orthorhombic TaV3Ni4 intermetallic (Pmm2)
functional: PET-OMat-S (machine-learned potential)
remark: without LO-TO splitting
highest zone-center phonon: 318 cm-1